DFT results

cubic gold [Fm$\bar{3}$m], lithium diffusing by the vacancy mechanism, on the Au sublattice, in a pair with one Au vacancy by r2SCAN => Bader charge of Li (in the lowest state) 0.88 e, magnetic moment of Li (in the lowest state) 0 μB, relaxation volume (in the lowest state) -10.8 Å³, shortest Li-Au distance (in the lowest state) 2.85 Å